Calculated properties

r2SCAN meta-GGA predicts that tetragonal ThSr2F8 (I4/mmm) has a V_zz at the Sr nucleus of 1.70 ×10²¹ V/m², an asymmetry parameter η of the Sr EFG tensor of 0.00, a modulus of the strontium nuclear quadrupole coupling e²Qq/h of 12.6 MHz, a frequency of the uppermost Sr NQR line of 2.09 MHz, a V_zz at the Th nucleus of -18.1 ×10²¹ V/m² and an asymmetry parameter η of the Th EFG tensor of 0.00.

r2SCAN meta-GGA gives monoclinic TiBiKO4 (P21/c) a V_zz at the K nucleus of 0.95 ×10²¹ V/m², an asymmetry parameter η of the K EFG tensor of 0.30, a modulus of the potassium nuclear quadrupole coupling e²Qq/h of 1.38 MHz, a frequency of the uppermost K NQR line of 0.702 MHz, a V_zz at the Bi nucleus of -33.0 ×10²¹ V/m² and an asymmetry parameter η of the Bi EFG tensor of 0.31.